Simulation summary

Within TM, the Be1 Te4 Zn3(100) surface in #121 (14.9 Å thin film) is found to have a theoretical band gap of 1.2 eV.

the indium monobismuthide(010) surface in #59 (14.1 Å thin film) was studied in hybrid DFT (HSE06), where its theoretical band gap equals 0.0 eV.

Within r²SCAN-L, a two-dimensional (2D) nanosheet of S2 Se8 Sn4 Zr1 in #8 (2-layer slab) is found to have a theoretical band gap of 0.5 eV.

the Cu1 Ir1 Mg3(010) surface in #63 (16.4 Å thin film) was studied in hybrid DFT (HSE06), where its theoretical band gap equals 0.0 eV.

The (100) surface of Y3Pt in Pnma (7.0 Å film) was studied in hybrid DFT (HSE06), where its theoretical band gap equals 0.0 eV.

Within HSEsol, F5 Rb2 Ti1 in #71 is found to have a theoretical band gap of 2.7 eV.

Within hybrid DFT (HSE06), the In1 Pu1(110) surface in #123 (8.8 Å thin film) is found to have a theoretical band gap of 0.0 eV.

Y2SeSTe in Imm2 was studied in HSE12, where its theoretical band gap equals 2.7 eV.